Computed values

r2SCAN meta-GGA run on orthorhombic intermetallic Co5Pt4 (Cmcm, orthorhombic) finished: shear modulus of elasticity = 79 GPa, tensile modulus = 214 GPa
DFT (PBEsol) run on SmFe2Si2 (I4/mmm) finished: shear modulus of elasticity = 87 GPa, tensile modulus = 218 GPa
r2SCAN meta-GGA run on tetragonal Zr2GaSb3 (zirconium gallium antimonide) (P-4m2, tetragonal) finished: shear modulus of elasticity = 67 GPa, tensile modulus = 164 GPa
r2SCAN+rVV10 run on monoclinic CdS (cadmium sulfide) (C2/m, monoclinic) finished: shear modulus of elasticity = 12 GPa, tensile modulus = 34 GPa; vs observed: CdS (P63mc): Young's modulus = 45 GPa; CdS (hexagonal, P63mc): shear modulus = 15 GPa (polycrystal, 293 K)
r2SCAN+rVV10 run on tetragonal KRhTe (potassium rhodium telluride) (P4/nmm, tetragonal) finished: shear modulus of elasticity = 15 GPa, tensile modulus = 39 GPa
r2SCAN meta-GGA run on MgZr4O9 (C2/m) finished: shear modulus of elasticity = 75 GPa, tensile modulus = 197 GPa
r2SCAN+rVV10 run on orthorhombic HgBe3Te4 (mercury beryllium telluride) (Pmn21, orthorhombic) finished: shear modulus of elasticity = 32 GPa, tensile modulus = 80 GPa
r2SCAN meta-GGA run on triclinic Y2BiGaO7 (yttrium bismuth gallium oxide) (P-1, triclinic) finished: shear modulus of elasticity = 63 GPa, tensile modulus = 161 GPa
DFT (PBEsol) run on GeTa2O6 (C2/c) finished: shear modulus of elasticity = 71 GPa, tensile modulus = 179 GPa
r2SCAN meta-GGA run on tetragonal VSb2 (vanadium antimonide) (I4/mcm, tetragonal) finished: shear modulus of elasticity = 36 GPa, tensile modulus = 91 GPa
r2SCAN+rVV10 run on La3Cu3As4 (I-43d) finished: shear modulus of elasticity = 50 GPa, tensile modulus = 126 GPa
r2SCAN+rVV10 run on monoclinic ordered OsGa0.5Al1.5 (C2, monoclinic) finished: shear modulus of elasticity = 125 GPa, tensile modulus = 313 GPa
r2SCAN+rVV10 run on triclinic Li7MgSi8O7N9 (P1, triclinic) finished: shear modulus of elasticity = 91 GPa, tensile modulus = 218 GPa
r2SCAN+D4 run on monoclinic SiTeS (P21/c, monoclinic) finished: shear modulus of elasticity = 11 GPa, tensile modulus = 26 GPa
r2SCAN+D4 run on orthorhombic Si4ON4H2 (Cmc21, orthorhombic) finished: shear modulus of elasticity = 45 GPa, tensile modulus = 106 GPa
r2SCAN meta-GGA run on Heusler Co2NbAl (Fm-3m) finished: shear modulus of elasticity = 111 GPa, tensile modulus = 281 GPa
r2SCAN meta-GGA run on MgSc8In22TcS48 (R3) finished: shear modulus of elasticity = 30 GPa, tensile modulus = 80 GPa
r2SCAN meta-GGA run on hexagonal CeCuSi (cerium copper silicide) (P63/mmc, hexagonal) finished: shear modulus of elasticity = 52 GPa, tensile modulus = 129 GPa
r2SCAN+U run on orthorhombic SrCa8Cu7F32 (strontium calcium copper fluoride) (Pmmm, orthorhombic) finished: shear modulus of elasticity = 36 GPa, tensile modulus = 95 GPa
r2SCAN meta-GGA run on Ni4In2RhRuO12 (P1) finished: shear modulus of elasticity = 80 GPa, tensile modulus = 210 GPa
r2SCAN meta-GGA run on Ca8Ge11OsO32 (C2/m) finished: shear modulus of elasticity = 57 GPa, tensile modulus = 152 GPa
DFT (PBEsol) run on ThCr2Si2-type SrCo2Si2 finished: shear modulus of elasticity = 69 GPa, tensile modulus = 165 GPa
r2SCAN meta-GGA run on WCrGe (I4/mmm) finished: shear modulus of elasticity = 111 GPa, tensile modulus = 273 GPa
r2SCAN meta-GGA run on monoclinic K2ZnZrSeS3 (Cm, monoclinic) finished: shear modulus of elasticity = 22 GPa, tensile modulus = 57 GPa